Computed values

Q: What does LAK on r2SCAN geometries give for an O atom (bonded to 1 In, 1 Ga and 2 Zn; 3.77 Å from the defect) at an O vacancy (charge 0; the missing O was bonded to 3 In and 1 Zn; nearest metals In at 1.7 Å, Zn at 2.0 Å, In at 2.5 Å, In at 2.9 Å and In at 2.9 Å) in a-InGaZnO4 at a low density of 5.53 g/cm³ (remark: such values missed their lab check; a learned potential made the glass)?
A: The electric quadrupole coupling constant C_Q of the O-17 nucleus is 2.12 MHz.

Q: What does r²SCAN give for a pair made of H in an interstitial position and the O self-interstitial (H_i–O_i) in alpha-quartz silica (charge 0, C1 symmetry, atom: the defect's H, with 1 O as neighbours)?
A: The Einstein frequency along the stiffest axis (all other atoms fixed) is 3432 cm-1, the second-highest vibrational wavenumber from the single-atom partial Hessian (all other atoms frozen) is 976 cm-1 and the Einstein wavenumber along the softest principal axis (all other atoms fixed) is 734 cm-1.